Calculated properties

Q: What does DFT-LDA give for Hf3PtS8 (No. 10) (remark: doubtful: it includes the strain energy of another functional's geometry)?
A: The formation energy is -1.4 eV per atom.

Q: What does MACE-MPA-0 (machine-learned potential) give for In2HfSiO7 (Cm)?
A: The formation energy is -2.5 eV per atom.

Task: estimate the PET-OMat-S (machine-learned potential) result for MnNi2Ga3 (No. 123).
Answer: formation energy -0.3 eV per atom

Q: What does HSE06 hybrid DFT give for Fe2Se3 (No. 167) (remark: doubtful: it includes the strain energy of another functional's geometry)?
A: The formation energy is 0.0 eV per atom.

Q: What does HSE06 hybrid DFT give for TaRuCo (No. 194) (remark: doubtful: it includes the strain energy of another functional's geometry)?
A: The formation energy is -0.2 eV per atom.

Task: estimate the MACE-MPA-0 (machine-learned potential) result for SiO2 (C2/m).
Answer: formation energy -3.0 eV per atom
In experiments on SiO2 (alpha, P3121), the formation enthalpy is -910.94 kJ/mol (298 K).

Task: estimate the HSE06 hybrid DFT result for TaMo3C4 (No. 221) (remark: doubtful: it includes the strain energy of another functional's geometry).
Answer: formation energy 0.0 eV per atom

Task: estimate the DFT-LDA result for Sb3AsS6 (No. 11) (remark: doubtful: it includes the strain energy of another functional's geometry).
Answer: formation energy -0.3 eV per atom

Task: estimate the r2SCAN meta-GGA result for Hf4SeSTe6 (No. 156) (remark: doubtful: it includes the strain energy of another functional's geometry).
Answer: formation energy -1.1 eV per atom

Q: What does SCAN give for SrRuO3 (No. 74) (remark: doubtful)?
A: The formation energy is -2.0 eV per atom.

Q: What does SevenNet-0 (machine-learned potential) give for an atomically thin sheet of VTe2 (No. 160) (number of layers: 1) (remark: doubtful: it includes the strain energy of another functional's geometry)?
A: The formation energy is -0.3 eV per atom.

Task: estimate the r²SCAN+rVV10 result for Hf2ZrSnSe8 (No. 12).
Answer: formation energy -1.2 eV per atom

Q: What does HSE06 hybrid DFT give for Ba2Zn2SiSn (No. 187) (remark: doubtful: it includes the strain energy of another functional's geometry)?
A: The formation energy is -0.5 eV per atom.

Q: What does rVV10 give for an atomically thin sheet of Mo5S3Se7 (No. 8) (number of layers: 1)?
A: The formation energy is -0.6 eV per atom.

Task: estimate the HSE06 hybrid DFT result for Cd5STe4 (I-4m2).
Answer: formation energy -0.6 eV per atom

Q: What does rVV10 give for Hf4ZrS5Se5 (No. 8)?
A: The formation energy is -1.5 eV per atom.